DFT results

* Tl₂HgBr₄ (001) (C2/m), film thickness 7.7 Å: DFT-HSE06 surface formation energy 0.0 J m-2
* Ag₈In₂Sn (001) (C2/m), film thickness 12.7 Å: DFT-HSE06 (remark: doubtful: it includes the strain energy of another functional's geometry) surface formation energy 0.9 J m-2
* CaPtSi (010) (Pnma), film thickness 8.7 Å: rev-vdW-DF2 surface formation energy 1.2 J m-2
* V3Rh2Pt (P4/mmm), (110) surface, 7.6 Å film: PET-MAD-S 1.6 (machine-learned potential) surface formation energy 2.8 J m-2